First-principles data

Calculations on the (100) facet of tetragonal In$_{8}$IrY$_{2}$ (space group P4/mmm, tetragonal) (terminated by 5 In, with Y$_{2}$IrIn$_{3}$ beneath) with DFT-r2SCAN yield a work function of 4.35 eV.
Calculations on N on O's site in SrGeO3 (space group P-1) (site 2i at 0.31 0.63 0.67) with r2SCAN with HSE06 band edges yield an emission width at 300 K (electron capture at charge 0) of 0.68 eV.
With r2SCAN with HSE06 band edges, we obtain for Al on Sn's site in Mg2SnGeN4 (space group Pmn21) (in equilibrium with the phases into which the crystal would decompose) (remark: further charges may be stable) a formation energy with Fermi level at valence band top (charge 0) of 1.65 eV and a formation energy with Fermi level at valence band top (charge -1) of 2.62 eV.
With DFT-HSE06, we obtain for a complex of Zr-site Al and Hf-site Ti in monoclinic ordered Hf$_{0.5}$Zr$_{0.5}$O$_{2}$ (space group Pc, monoclinic) (ordered alloy structure) (remark: the host may rearrange around Al_Zr–Ti_Hf(+2); another spin is within 0.1 eV) a net spin moment (charge +2) of 3 μB.